Computed values

Within r²SCAN, Cu$_2$SiS$_3$ in Imm2 is found to have an electron effective mass m* of 0.40 m0. Within r²SCAN, a (0001) film of Ir$_4$Co (thickness ≈ 11 Å, indexed as {111} in the underlying cubic cell, Ru substituted for the outermost Ir) is found to have a theoretical electronic band gap of 0.00 eV. Within PBEsol, the (100) face of ZrRh$_2$ in Pnma (film 5.5 angstroms in thickness) is found to have a specific surface energy of 2.32 J m-2. Within PBEsol, a (100) film of BaGa3Al (about 11 Å thick) (remark: doubtful) is found to have a mean density of states in a window of roughly ±0.2 eV centred on E$_F$ of 0.477 states/eV per atom. Bi replacing Zr in ZrS$_3$ in P2$_1$/m (1/8 substitution) was studied in rVV10, where its substitution energy equals 5.12 eV. Within PBEsol, the (110) face of TaN in I4$_1$md (film 9.2 angstroms in thickness) is found to have an ionization energy of 3.19 eV. Cu replacing Zn (next to 4 Ru and 8 Zn) in RuAg$_2$Zn$_5$ in C2/m (1/20 substitution) was studied in HSE06, where its mean density of states in a window of roughly ±0.4 eV centred on E$_F$ equals 0.254 states/eV per atom. The (110) face of MgMnF$_4$ in C2/c (film 9.2 angstroms in thickness) was studied in HSE06, where its ionization energy equals 7.20 eV. Within r²SCAN, Ir2Co8NiPt in C2 (remark: doubtful: it includes the strain energy of another functional's geometry) is found to have a mixing enthalpy with respect to C2 IrCo$_4$Ni and C2 IrCo$_4$Pt of 1.882 meV atom⁻¹. Ni replacing Rh in TaMn$_4$Rh in F$\bar{4}$3m (1/4 substitution) was studied in PBEsol (remark: doubtful: the average over energy may be far from the value at the Fermi level itself, and can even change the other way), where its mean density of states in a window of roughly ±0.4 eV centred on E$_F$ equals 1.281 states/eV per atom. Within HSE06, Ti$_3$WIr$_2$ in P4/mmm is found to have a theoretical electronic band gap of 0.00 eV. Within PBEsol+SOC, the (100) face of DyRuAsO in P4/nmm (film 4.0 angstroms in thickness) is found to have a work function φ of 4.38 eV.